Crystal; Space group; Method; Result; measured
fluorite CaF2(110) on tetragonal MgAs4(100); -; r²SCAN+rVV10; "W_sep 0.563 J/m²; minimum atom–atom distance between film and substrate 1.94 Å; interface dipole potential step ΔV -1.22 eV"; -
hexagonal WMoC2 (tungsten molybdenum carbide); P-6m2; DFT (r2SCAN); calculated bandgap energy 0.00 eV; band gap = 0 eV (hexagonal, a metal, no gap)
Rh(001) bonded to SnO2(100) (rutile structure); -; r²SCAN+rVV10; interlayer distance at the interface 1.57 Å; -
cubic CuBr(110) on cubic CdTe(110); -; r²SCAN+rVV10; "W_sep 0.177 J/m²; minimum atom–atom distance between film and substrate 2.49 Å; interface dipole potential step ΔV 0.705 eV"; -